Calculations on H_i near the m-ZrO2(001)/a-SiO2 interface (0.9 Å from interface 1 in a-SiO2, bonded to 1 O for q = +1 and to 1 Si for q = -1) with HISS (remark: one site in one model; includes a wider rearrangement of the stack; its depth differs with its charge; the same calculation in HSE06 missed its lab check) yield a Fermi level above the monoclinic ZrO2 VBM at which charge states +1 and -1 have equal formation energy of 5.01 eV.